Calculated properties

Ag6SnSb (space group P-6m2)
functional: DFT-r2SCAN
remark: doubtful
alloy formation enthalpy from the P63/mmc parent compounds Ag3Sn and Ag3Sb: -0.151 meV atom⁻¹